## C dangling bond (three Si back bonds) near the interface of SiO<sub>2</sub> with the polar faces of 4H-SiC, 0.8 Å into the 4H-SiC from interface 2, the C face, (000-1), of 4H-SiC against SiO2, total charge 0, reaction: C• + H2 → C-H + H
HSE results
remark: one path at one site in one model; this method missed its lab check
relative energy of the initial state (zero: separated neutral dangling bond and H<sub>2</sub> gas molecule): 0.42 eV
E<sub>TS</sub> relative to neutral DB + H<sub>2</sub>(g): 0.57 eV
asymptotic reaction energy (separated reactants to separated products): 0.07 eV